DFT results

| compound | symmetry | system | functional | result |
|---|---|---|---|---|
| Hf5TiN5(100) surface | C2/m, no. 12 | 9.4 Å thick film | PET-OMAD-S (machine-learned potential) | surface energy γ 2.88 J/m^2 |
| ordered Mg0.2Cd0.2Zn0.6Te | - | (010)-oriented film, thickness ≈ 9 Å, indices referred to the ordered cell | GGA-PBEsol | calculated band gap E_g 1.86 eV |
| LaGa2Si2 | P-3m1 | Sb substituting for Si, 1 in 18 | r²SCAN | near-Fermi-level density of states (DOS, window half-width ≈ 0.4 eV) 0.358 states/eV per atom |
| Cu2HfP2 | C2/m, no. 12 | - | AM05 | near-Fermi-level density of states (DOS, window half-width ≈ 0.4 eV) 0.157 states/eV per atom |
| Ni3Cu3S8 | R-3m, no. 166 | - | WC | near-Fermi-level density of states (DOS, window half-width ≈ 0.4 eV) 0.656 states/eV per atom |
| La3P2S | P-3m1 | neutral P-on-S antisite, 54-atom cell | r²SCAN | average displacement of first-nearest-neighbor atoms away from the defect site -0.032 Å; maximum atomic displacement in the host lattice 0.032 Å |
| Hf2Zr2MoC5 | R3m, no. 160 | Mo_Zr^0 (site 2 of 2), 30-atom cell, μ_i = μ_i(pure element) | r²SCAN+D3(BJ)-ATM | formation energy E_f 2.25 eV |
| Sn3TeO4Br2 | Amm2 | - | GGA-PBEsol | B_0 48 GPa |